Compound  Symmetry  Functional  Calculated bandgap [eV]
Li₂MgSbH  P4/mmm, no. 123  r²SCAN  0.00
V4AuGaN2  P-6m2  r²SCAN  0.00
RbSbH₂Cl₈  P1̄, no. 2  HSE  3.39
La₅Mg₄Al  P4/mmm, no. 123  r²SCAN  0.00
La₃Rh₂PtSn₃  P6̄2m, no. 189  r²SCAN  0.00
MnBr4  C2/c  HSE  0.41
Mg2SnSiN4  I-42m  HSE  2.67
RbCaSbCl6  P312  HSE  4.36
K3Na3NiF8  R-3m  r²SCAN+U  5.38
Na₃TcBr₈  C222, no. 21  r²SCAN+rVV10  0.00
CuCd₂GaS₄  Cm, no. 8  HSE  1.14
MgHfF6  Fm-3m  HSE  9.73
Sr2CeThAs4  P2/m  HSE  0.90
Co(H₂PO₂)Cl·H₂O  Pbca, no. 61  HSE  4.82
Co₃NbO₈  Cc, no. 9  HSE  2.23
CuAt  I4/m, no. 87  HSE  1.12
LiAgHgCl₄  Imma, no. 74  HSE  2.47
Rb₂CoCrSe₄  Fddd, no. 70  r²SCAN+rVV10  0.13
Na₃H₂Cl  P3̄m1, no. 164  HSE  5.06
TiNi₉Al₂  P4/mmm, no. 123  r²SCAN  0.00
K3H2Br3  C2/m  HSE  5.97
K₃GdBr₆  C2, no. 5  HSE  5.55
RbLaSe₂  R3̄m, no. 166  GW (G0W0@r²SCAN)  3.62
PbCPH6Cl3  Pm  r²SCAN+rVV10  2.70